DFT results

The (110) surface of MnCoB4 [Pmm2] (9.4 Å film) was studied in PET-OMat-S (machine-learned potential), where its surface energy equals 2.09 J/m2.
A neutral N vacancy (V_N) in Zr3N4 [I41/amd] (28-atom cell) was studied in DFT (PBE), where its mean outward shift of the defect site's first shell of neighbours equals 0.088 Å and its largest shift of a host atom equals 0.113 Å.